First-principles data

Q: What does r²SCAN give for OsCePN [P4/nmm]?
A: The ρ is 9.46 g/cm3, the E_hull (compound itself excluded from the hull) is -17 meV/atom, the crystal binding energy relative to isolated atoms is 6.23 eV atom⁻¹ and the total DOS at the Fermi energy is 0.25 per eV per atom.

Q: What does an independent-particle absorption spectrum (r2SCAN, shifted to HSE06's gap) give for BeMgCaN2 [C2/m]?
A: The high-frequency dielectric constant ε∞ in the independent-particle approximation is 4.94, the spread in the absorption edge across light polarizations is 0.65 eV and the calculated optical absorption edge minus bandgap is 0.91 eV.

Task: estimate the GGA-PBEsol result for LiIrS2O8 [C2/m].
Answer: E_f -1.33 eV atom⁻¹

Q: What does r2SCAN with independent particles and HSE06's gap give for majindeite (Mo3Mg2O8)?
A: The high-frequency dielectric constant ε∞ in the independent-particle approximation is 6.23, the νd is 9.5, the spread in the absorption edge across light polarizations is 0.18 eV, the theoretical maximum solar cell efficiency for a film 500 nm thick is 4.8 % and the optical absorption coefficient α at 589 nm is 0.00 per μm.